Simulation summary

* zinc blende BN, substitutional Cu on the B site, charge 0, S = 1, approximately C2v symmetry: DD-PBE0 on HSE06 geometries N↑ − N↓ summed over all B atoms 0.01 electrons, N↑ − N↓ summed over all Cu atoms 0.80 electrons, N↑ − N↓ summed over all N atoms 1.19 electrons